Simulation summary

Compound; Space group; Case; Functional; Result
Ag8Au2Zn; C2/m; -; PET-MAD-S 1.6 (machine-learned potential); lowest optical phonon at the zone centre (negative if imaginary) 58.91 cm⁻¹
CoPtZn2(110) surface; Fm-3m; 10.4 Å thick film; r2SCAN; surface energy 1.05 J/m2
Pd3Te2(100) surface; Cmcm; 3.9 Å thick film; HSE06; density of states within about 0.2 eV of the Fermi level 0.426 states/eV per atom
Co3Ni2Rh(11-20) surface; P3m1; 3.8 Å thick film; vdW-DF-C09; "density of states within about 0.2 eV of the Fermi level 1.557 states/eV per atom; spin polarisation near the Fermi level -54.45 %; largest spin moment on one atom 1.938 μB"